Calculated properties

Compound & Symmetry & Case & Functional & Remark & Result \\
\hline
thermal ALD of Ni on Ni(111) from Ni(tmeda)Cl2, then NH3, then H2 & - & doses: 10 Pa for 2 s then 100 Pa for 10 s then 100 Pa for 10 s, with 5 s purges, tmeda: tetramethylethylenediamine & a mean-field microkinetic model on RPBE//rev-vdW-DF2 (worse than guessing on published processes) & this model missed its lab check; the model has no sink for the precursor's carbon, so any that stays limits growth; the precursor may be bound too weakly, as this method favours another spin; self-limited growth, with solid C favoured & net areal density of Ni atoms added per cycle at 300 °C 0.37 atoms/nm² \\
polar orthorhombic (Pca21) ZrO2 with Ca on 6.25% of the cation sites and Ta on 12.5% of the cation sites & - & stress-free, one quasi-random Zr26Ta4Ca2O64 cell, single domain, axis 1 the long one and 3 along the polarization as counted from fluorite & r²SCAN+rVV10 & not checked against measurements & piezoelectric coefficient d$_{33}$ -2.2 pm/V; piezoelectric coefficient d$_{31}$ -3.0 pm/V; piezoelectric coefficient d$_{32}$ -3.0 pm/V; piezoelectric coefficient d$_{15}$ -1.5 pm/V; piezoelectric coefficient d$_{24}$ 13.4 pm/V; effective piezoelectric coefficient d33,f of a clamped film along c -4.07 pm/V \\
fluorite CaF$_{2}$ & - & substitutional La impurity at the Ca site, net spin moment: 0 μB for charge +1, 1 μB for charge 0 & DD-r²SCAN & - & total mass-weighted distortion ΔQ (+1/0) 2.72 amu^½ Å; largest single-atom relaxation between charge states +1 and 0 0.18 angstrom \\
B-Ta$_{2}$O$_{5}$ & - & interstitial Co atom & r²SCAN with HSE06 band edges & a lower state may be missing & zero-phonon line energy E$_{ZPL}$ for capture of a hole by the defect with charge +1 3.19 eV; reorganization energy for hole capture by the q = +1 defect 0.91 eV; ⟨ħω⟩ (h⁺ capture, initial q = +1) 54 meV; lower-bound Huang-Rhys factor for capture of a hole by the defect with charge +1 16.9; classical activation barrier to radiationless hole capture at a centre of charge +1 1.42 eV; luminescence band width at 300 K for capture of a hole by the defect with charge +1 0.59 eV \\
polar orthorhombic (Pca21) Hf0.5Zr0.5O2 with Sr on 3.12% of the cation sites and W on 3.12% of the cation sites & - & stress-free, one quasi-random Hf15Zr15SrWO64 cell & r²SCAN+rVV10 & - & mean net Bader charge of Sr 1.59 e; mean net Bader charge of Hf 2.73 e; mean net Bader charge of Zr 2.69 e; mean net Bader charge of W 3.13 e; mean net Bader charge of O -1.34 e \\
IrSi & Pnma & substitutional Ga impurity at the Ir site & r2SCAN & not checked against measurements & defect formation energy of dissolved Ga, chemical potentials fixed by bulk Ga and bulk Ir 1.18 eV \\
hydroxylated ($\bar{1}$11) face of monoclinic-phase HfO$_{2}$ bearing 2.3 terminal and 2.3 bridging OH groups per square nanometer & - & surface O atom (bonded to Hf, and to Zr of the adsorbate; 0.1 Å above the adsorbate-free surface's top heavy atom) beside the adsorbed product of the step O-H* + O-Zr(OH)3* → (O)2Zr(OH)2* + H2O (earlier: ZrCl4 binds at O-H and loses Cl as HCl, then H2O replaces the grafted group's Cl with OH, releasing HCl (three times)), adsorbate coverage of 0.76 per nm² & PBEsol ΔSCF on r²SCAN+rVV10 geometries & its lab check passed, but had no case like this; the product may have lower forms & BE(O 1s) relative to E$_{vac}$ of the surface prior to adsorption (single-line experimental calibration) 535.16 eV; O 1s relative binding energy (substrate line set to zero) -0.19 eV \\
a-InZnO (In:Zn = 2:1) & - & Zn atom (bonded to 4 O at 1.90 to 2.09 Å) (the higher in coupling of 2 such), pristine structure from quench run 7 & HSE06 on r²SCAN geometries & such values missed their lab check; a learned potential made the glass & zinc-67 quadrupolar coupling C_Q -21.8 MHz \\